Formula & Symmetry & Method & Calculated bandgap energy [eV] \\
\hline
potassium palladium iodide (K₂PdI₆) & I4/m & hybrid DFT (HSE06) & 0.80 \\